r2SCAN predicts that a Zn atom (bonded to 4 O; 3.60 Å from the defect) at interstitial H (charge +1; as a hydroxyl; nearest metals In at 2.5 Å, Zn at 2.7 Å, In at 2.8 Å, Ga at 2.9 Å and In at 3.1 Å) in a-InGaZnO (In:Ga:Zn = 2:1:2) (remark: such values missed their lab check; a learned potential made the glass) has a ⁶⁷Zn quadrupolar coupling constant C_Q of 16.5 MHz and an electric-field-gradient (EFG) asymmetry η of 0.47. PBEsol + Boltzmann transport with a constant mean free path predicts that T2-V$_{5}$SiB$_{2}$ (r²SCAN geometry) (remark: the same calculation in r2SCAN missed its lab check) has a 295 K ordinary Hall coeff. (low field, B along a, − for electrons, + for holes) of 3.89 ×10⁻¹⁰ m³/C, an ordinary weak-field Hall coefficient at 295 K with the field along the c axis (negative for electron-like carriers) of 4.39 ×10⁻¹⁰ m³/C and a directionally averaged low-field Hall coefficient R$_{0}$ at T = 295 K of 4.06 ×10⁻¹⁰ m³/C.